At the PBEsol on HSE06 geometries level, an O monovacancy (VO) in alpha-quartz silica (P3_221) (charge +1, spin 1/2, about C1 symmetry, nucleus: O with 2 Si at 1.61 to 1.62 Å, 3.47 Å from the atom with the most spin) (remark: this charge is never the stable one) shows an isotropic ¹⁷O hyperfine coupling a of -3.86 MHz, an axial ¹⁷O hyperfine coupling b (A∥ = a + 2b) of -0.42 MHz, a quadrupole coupling eQVzz/h of ¹⁷O of -5.14 MHz and a net spin on the atom (in its Voronoi cell) of 0.002 electrons. According to HSE06 on r2SCAN+rVV10 geometries, anatase TiO2 co-doped with 2 La and 1 W on Ti sites per 8 formula units (lowest arrangement found, stress-free, space group P1) (remark: not checked against measurements; the anatase cell is probably only metastable; the anatase cell is partly reconstructed) has a theoretical band gap of 4.00 eV. At the r2SCAN level, Ba-doped polar orthorhombic HfO2 (Pca2₁) with Ba on 3.12% of cation sites and charge-compensating vacancies on 1.56% of O sites ((001) film at 0% biaxial strain, one quasi-random Hf31BaO63 cell) (remark: not checked against measurements) shows a mean static permittivity (at fixed strain) of 22.0, a static permittivity normal to the film (at fixed strain) of 23.0, a mean optical permittivity of 4.69, a static permittivity along the long axis a (at fixed strain) of 19.8, a static permittivity along b (at fixed strain) of 23.2 and a static permittivity along the polar axis c (at fixed strain) of 23.0. At the RPBE//PBE0-D3(BJ) level, the gas-phase reaction WOBr3 → WBr3 + O (remark: not checked against measurements) shows a reaction enthalpy at 298 K of 686.6 kJ/mol.